We ran PW6B95-D3(BJ)//ωB97X-D3(BJ) on the encounter complex for gas-phase conversion of Ti(CH3)Cl3 and AlI3 into TiCl3I and Al(CH3)I2 by ligand exchange (singlet spin state) (remark: not checked against measurements) and found that its ΔH_298 with respect to the isolated reactants is -66.4 kJ mol⁻¹. We ran r²SCAN-D4//ωB97X-D3(BJ) on the encounter complex for gas-phase conversion of TiH3Br and AlH3 into TiH4 and AlH2Br by ligand exchange (singlet spin state) (remark: not checked against measurements) and found that its ΔH_298 with respect to the isolated reactants is -193.5 kJ mol⁻¹. When the post-reaction complex of the gas-phase protolysis Hf(CH3O)4 + PH3 → Hf(CH3O)3(PH2) + CH3OH (singlet spin state) is calculated with PBE0-D3(BJ)//ωB97X-D3(BJ) (remark: not checked against measurements), the ΔH_298 with respect to the isolated reactants is 49.6 kJ mol⁻¹. When the post-reaction complex of the gas-phase silylation Hf(N(CH3)2)4 + Si2H6 → Hf(N(CH3)2)3(SiH3) + SiH3N(CH3)2 (singlet spin state) is calculated with r²SCAN-D4//ωB97X-D3(BJ) (remark: not checked against measurements), the ΔH_298 with respect to the isolated reactants is 4.9 kJ mol⁻¹. We ran PBE0-D3(BJ)//ωB97X-D3(BJ) on the reactant complex of the gas-phase silylation MoBr4 + SiHCl3 → Mo(SiCl3)Br3 + HBr (triplet) (remark: not checked against measurements) and found that its ΔH_298 with respect to the isolated reactants is -8.6 kJ mol⁻¹. When the product complex of the gas-phase silylation Al(CH3)2Cl + Si2Cl6 → Al(SiCl3)(CH3)2 + SiCl4 (singlet) is calculated with PW6B95-D3(BJ)//ωB97X-D3(BJ) (remark: not checked against measurements), the ΔH_298 with respect to the isolated reactants is 31.1 kJ mol⁻¹. When the reactant complex of the gas-phase protolysis Si(OCH3)(OH)3 + H2O → Si(OH)4 + CH3OH (singlet) is calculated with PW6B95-D3(BJ)//ωB97X-D3(BJ) (remark: not checked against measurements), the ΔH_298 with respect to the isolated reactants is -28.3 kJ mol⁻¹. When the encounter complex for gas-phase conversion of W(CH3)3Cl3 and Al(CH3)3 into W(CH3)4Cl2 and Al(CH3)2Cl by ligand exchange (singlet spin state) is calculated with ωB97M-V//ωB97X-D3(BJ) (remark: not checked against measurements), the ΔH_298 with respect to the isolated reactants is -37.3 kJ mol⁻¹. When the product complex of the gas-phase ligand exchange WBr5 + SiH(CH3)3 → WHBr4 + SiBr(CH3)3 (doublet) is calculated with PW6B95-D3(BJ)//ωB97X-D3(BJ) (remark: not checked against measurements; strong spin-orbit coupling is left out), the ΔH_298 with respect to the isolated reactants is -63.4 kJ mol⁻¹. When the product complex of the gas-phase protolysis Sc(acac)3 + HI → Sc(acac)2I + Hacac (singlet; Hacac: acetylacetone (enol), acac: acetylacetonate) is calculated with PBE0-D3(BJ)//ωB97X-D3(BJ) (remark: not checked against measurements), the ΔH_298 with respect to the isolated reactants is -43.1 kJ mol⁻¹. When the post-reaction complex of the gas-phase protolysis HfF4 + HBr → HfBrF3 + HF (singlet spin state) is calculated with PBE0-D3(BJ)//ωB97X-D3(BJ) (remark: not checked against measurements), the ΔH_298 with respect to the isolated reactants is -15.4 kJ mol⁻¹. When the post-reaction complex of the gas-phase protolysis Ta(CH3O)5 + HCl → Ta(CH3O)4Cl + CH3OH (singlet spin state) is calculated with PBE0-D3(BJ)//ωB97X-D3(BJ) (remark: not checked against measurements), the ΔH_298 with respect to the isolated reactants is -98.8 kJ mol⁻¹. When the reactant complex of the gas-phase abstraction Co(tmeda)Cl2 + OH → Co(CH3N(CH3)CH2CHN(CH3)CH3)Cl2 + H2O (triplet; tmeda: tetramethylethylenediamine) is calculated with r²SCAN-D4//ωB97X-D3(BJ) (remark: not checked against measurements; spin-contaminated), the ΔH_298 with respect to the isolated reactants is -181.9 kJ mol⁻¹. We ran r²SCAN-D4//ωB97X-D3(BJ) on the reactant complex of the gas-phase protolysis TaH3Cp2 + HCOOH → TaH2(HCOO)Cp2 + H2 (singlet spin state) (remark: not checked against measurements) and found that its ΔH_298 with respect to the isolated reactants is -40.0 kJ mol⁻¹. We ran PW6B95-D3(BJ)//ωB97X-D3(BJ) on the encounter complex for gas-phase conversion of AlF3 and SiCl(CH3)3 into AlClF2 and SiF(CH3)3 by ligand exchange (singlet spin state) (remark: not checked against measurements) and found that its ΔH_298 with respect to the isolated reactants is -86.9 kJ mol⁻¹. We ran PW6B95-D3(BJ)//ωB97X-D3(BJ) on the precursor complex for gas-phase protolysis, MoO2F2 + CH3CH(CH3)OH → MoO2(CH3CH(CH3)O)F + HF (singlet spin state) (remark: not checked against measurements) and found that its ΔH_298 with respect to the isolated reactants is -64.5 kJ mol⁻¹. When the reactant complex of the gas-phase oxidative addition Ru(cymene) + HBr → RuH(cymene)Br (triplet; cymene: p-cymene) is calculated with r²SCAN-D4//ωB97X-D3(BJ) (ωB97X-V for some structures) (remark: not checked against measurements), the ΔH_298 with respect to the isolated reactants is -71.7 kJ mol⁻¹. We ran PW6B95-D3(BJ)//ωB97X-D3(BJ) on the reactant complex of the gas-phase reaction Mo(cyclo[CH2CHCHCHCHCHCH])(CO)2 + Si(OH)(CH3)(OSiH3)2 → MoH(cyclo[CH2CHCHCHCHCHCH])(OSi(CH3)(OSiH3)2)(CO)2 (singlet; second reactant: a molecular model of a silanol beside a methyl; surface modeled: a low-k organosilicate) (remark: not checked against measurements) and found that its ΔH_298 with respect to the isolated reactants is -130.6 kJ mol⁻¹. We ran r²SCAN-D4//ωB97X-D3(BJ) on an intermediate of the gas-phase ligand exchange SnCl2 + AlI3 → SnClI + AlClI2 (singlet, with both the old and the new bonds) (remark: not checked against measurements) and found that its ΔH_298 with respect to the isolated reactants is -119.6 kJ mol⁻¹. When the complex of Ru(CH3)2F3 with Al(CH3)2F formed when Ru(CH3)F4 and Al(CH3)3 exchange ligands in the gas phase (quartet spin state) is calculated with r²SCAN-D4//ωB97X-D3(BJ) (remark: not checked against measurements), the ΔH_298 with respect to the isolated reactants is -239.1 kJ mol⁻¹. We ran ωB97M-V//ωB97X-D3(BJ) on the reactant complex of the gas-phase ligand exchange SiH(N(CH3)2)3 + Al(CH3)3 → SiH(CH3)(N(CH3)2)2 + Al(N(CH3)2)(CH3)2 (singlet spin state) (remark: not checked against measurements) and found that its ΔH_298 with respect to the isolated reactants is -83.6 kJ mol⁻¹. When the reactant complex of the gas-phase protolysis Ru(EtCp)(dmpd) + HCOOH → Ru(HCOO)(dmpd) + EtCpH (singlet; EtCpH: 1-ethylcyclopentadiene, dmpd: 2,4-dimethylpentadienyl) is calculated with ωB97M-V//ωB97X-D3(BJ) (remark: not checked against measurements), the ΔH_298 with respect to the isolated reactants is -40.8 kJ mol⁻¹. When an intermediate of the gas-phase ligand exchange Hf(N(CH3)2)3Cp + AlCl3 → Hf(N(CH3)2)2CpCl + Al(N(CH3)2)Cl2 (singlet, with both the old and the new bonds, off the path) is calculated with PW6B95-D3(BJ)//ωB97X-D3(BJ) (remark: not checked against measurements), the ΔH_298 with respect to the isolated reactants is -199.4 kJ mol⁻¹. When the pre-reaction complex of the gas-phase oxidative addition CoH(PF3)3 + CH3CH2I → CoH(C2H5)I(PF3)3 (singlet spin state) is calculated with PW6B95-D3(BJ)//ωB97X-D3(BJ) (remark: not checked against measurements), the ΔH_298 with respect to the isolated reactants is -101.6 kJ mol⁻¹. We ran ωB97M-V//ωB97X-D3(BJ) on the product complex of the gas-phase protolysis AlF3 + HBr → AlBrF2 + HF (singlet) (remark: not checked against measurements) and found that its ΔH_298 with respect to the isolated reactants is -37.0 kJ mol⁻¹. When the reactant complex of the gas-phase abstraction Cu(P(CH3)3)(acac) + O → Cu(P(CH2)(CH3)2)(acac) + OH (triplet; acac: acetylacetonate) is calculated with PBE0-D3(BJ)//ωB97X-D3(BJ) (remark: not checked against measurements), the ΔH_298 with respect to the isolated reactants is -169.0 kJ mol⁻¹. We ran r²SCAN-D4//ωB97X-D3(BJ) on the reactant complex of the gas-phase reaction Ru(C2H5)Cp(CO)2 + Si(NH2)(OSiH3)3 → Ru(NHSi(OSiH3)3)Cp(CO)2 + C2H6 (singlet; second reactant: a molecular model of an amino group on oxide; surface modeled: silicon oxynitride) (remark: not checked against measurements) and found that its ΔH_298 with respect to the isolated reactants is -28.0 kJ mol⁻¹. When the reactant complex of the gas-phase ligand exchange Ni(acac)2 + SiH3N(CH3)2 → Ni(N(CH3)2)(acac) + SiH3OC(CH3)(CHC(CH3)(O)) (triplet; acac: acetylacetonate) is calculated with r²SCAN-D4//ωB97X-D3(BJ) (remark: not checked against measurements; a ground state's spin is unsure), the ΔH_298 with respect to the isolated reactants is -75.6 kJ mol⁻¹. We ran PW6B95-D3(BJ)//ωB97X-D3(BJ) on an intermediate of the gas-phase ligand exchange WH3F3 + BH3 → WH4F2 + BH2F (singlet, with both the old and the new bonds) (remark: not checked against measurements) and found that its ΔH_298 with respect to the isolated reactants is -108.4 kJ mol⁻¹. We ran PBE0-D3(BJ)//ωB97X-D3(BJ) on the complex of GeH3Cl with AlH2Cl formed when GeH2Cl2 and AlH3 exchange ligands in the gas phase (singlet spin state) (remark: not checked against measurements) and found that its ΔH_298 with respect to the isolated reactants is -142.1 kJ mol⁻¹. When the complex of Nb(C2H5)(CH3O)4 with Zn(C2H5)(CH3O) formed when Nb(CH3O)5 and Zn(C2H5)2 exchange ligands in the gas phase (singlet spin state) is calculated with PBE0-D3(BJ)//ωB97X-D3(BJ) (remark: not checked against measurements), the ΔH_298 with respect to the isolated reactants is -59.5 kJ mol⁻¹. When an intermediate in the gas-phase exchange of ligands between RuHCl(CO)3 and AlH3 to give RuH2(CO)3 and AlH2Cl (singlet state, old and new bonds both present) is calculated with PBE0-D3(BJ)//ωB97X-D3(BJ) (remark: not checked against measurements), the ΔH_298 with respect to the isolated reactants is -225.5 kJ mol⁻¹.